First-principles data

At the r²SCAN level, Fe6Sc2N (P4/mmm, no. 123) shows a total magnetic moment per atom of 1.34 μ_B/atom.
At the HSE level, MnNi5Ga6 (Immm, no. 71) (+2% biaxial strain in (001), no Poisson relaxation) (remark: not the ground state; doubtful: it relaxed to a cell whose proportions differ from the given one's by over 8%) shows a total magnetic moment per atom of 0.38 μ_B/atom.
At the AM05 level, CuCr5Se8 (F-43m, no. 216) shows a total magnetic moment per atom of 1.07 μ_B/atom.
According to DFT-LDA, Co4Sn (R-3m) has a total magnetic moment per atom of 1.20 μ_B/atom.